the strontium palladium molybdenum oxide Sr2PdMoO6 [#12] was studied in DFT-r2SCAN, where its bulk modulus equals 126 GPa.
Ca2YW2O8(AsO4) [#88] was studied in DFT-r2SCAN, where its bulk modulus equals 112 GPa.
MoB3 [R-3m] was studied in DFT-r2SCAN, where its bulk modulus equals 280 GPa.
Within DFT-r2SCAN, the silver magnesium oxide AgMg5O6 [#12] is found to have a bulk modulus of 157 GPa.
the platinum germanide Pt8Ge [#139] was studied in DFT-r2SCAN, where its bulk modulus equals 255 GPa.
Within DFT-r2SCAN, the uranium ruthenium arsenide U4Ru7As6 [#229] is found to have a bulk modulus of 176 GPa.
CaBPO5 [P3121] was studied in DFT-r2SCAN, where its bulk modulus equals 107 GPa.
TiV7 [R-3m] was studied in DFT-r2SCAN, where its bulk modulus equals 124 GPa.